Simulation summary

| formula | symmetry | theory | result | experiment |
|---|---|---|---|---|
| Au15Ca2Sb2 | R-3m, No. 166 | DFT-r2SCAN | EFG tensor eigenvalue V_zz for Ca 2.14 ×10²¹ V/m²; asymmetry parameter η of the Ca EFG tensor 0.00; magnitude of C_Q(Ca) 2.11 MHz; highest pure quadrupole resonance frequency of calcium 0.452 MHz; EFG tensor eigenvalue V_zz for Sb -2.19 ×10²¹ V/m²; asymmetry parameter η of the Sb EFG tensor 0.00 | - |
| PtSrSb | P-6m2, No. 187 | r²SCAN+rVV10 | n(Pt 5d) per atom summed over filled states 9.3; occupied Pt 5d band center relative to the Fermi level -2.93 eV; n(Sb 5s) per atom summed over filled states 1.7; occupied Sb 5s band center relative to the Fermi level -9.62 eV; n(Sb 5p) per atom summed over filled states 4.0; occupied Sb 5p band center relative to the Fermi level -2.84 eV | - |
| CrAcBaO4 | I4mm, No. 107 | r²SCAN+U | ΔE_f -3.10 eV per atom | - |
| Rb2MoO4 | C2/m | DFT-r2SCAN | m_e* 3.10 m_0 | - |
| ZnNi2Hf | Fm-3m, No. 225 | DFT-r2SCAN | 450 nm reflectance 34 %; 550 nm reflectance 51 %; 633 nm reflectance 44 %; 650 nm reflectance 42 % | - |
| GeI3Cl | Pmn21, No. 31 | r²SCAN+rVV10 | theoretical smallest direct gap 2.12 eV; theoretical band gap with SOC 2.04 eV | - |
| FeMn5Ti6 | Immm, No. 71 | DFT-r2SCAN | mass density 6.22 g/cm^3 | - |
| InCoMn2N | P4/mmm, No. 123 | DFT-r2SCAN | n(In 5p) per atom summed over filled states 2.6; occupied In 5p band center relative to the Fermi level -3.34 eV; n(N 2p) per atom summed over filled states 4.3; occupied N 2p band center relative to the Fermi level -5.88 eV | - |
| UTl6O12 | R-3, No. 148 | DFT-HSE06 | theoretical smallest direct gap 1.58 eV; theoretical band gap with SOC 1.30 eV; theoretical E_g^dir (with SOC) 1.53 eV | - |
| FeCaP2O7 | P-1, No. 2 | DFT-HSE06 | theoretical smallest direct gap 4.29 eV | - |
| SnAlAg2 | P4/mmm, No. 123 | DFT-r2SCAN | abs. cross section per particle volume (small sphere in water, 400–700 nm) 8.0 μm²/μm³; abs. cross section per particle volume (small sphere in water, 700–1350 nm) 2.5 μm²/μm³ | - |
| Cu2IrNi3 | Fddd, No. 70 | DFT-r2SCAN | n(Ni 3d) per atom summed over filled states 8.8; occupied Ni 3d band center relative to the Fermi level -2.05 eV; n(Ir 5d) per atom summed over filled states 8.1; occupied Ir 5d band center relative to the Fermi level -3.47 eV; n(Cu 3d) per atom summed over filled states 9.7; occupied Cu 3d band center relative to the Fermi level -3.03 eV | - |
| CuPd4Sr2Ge3 | P-4m2, No. 115 | DFT-r2SCAN | 450 nm reflectance 46 %; 550 nm reflectance 54 %; 633 nm reflectance 63 %; 650 nm reflectance 64 % | - |
| HgAuCs2Cl | P4/nmm, No. 129 | r²SCAN+rVV10 | ab-plane effective electron mass 0.23 m_0; electron m* (∥ c) 4.0 m_0 | - |
| K2Au2SnS4 | P-1 | DFT-HSE06 | theoretical VBM–CBM gap 2.67 eV | band gap = 2.75 eV (triclinic) |
| Ir5MoNb4 | P4/mmm, No. 123 | DFT-r2SCAN | 450 nm reflectance 60 %; 550 nm reflectance 59 %; 633 nm reflectance 54 %; 650 nm reflectance 53 % | - |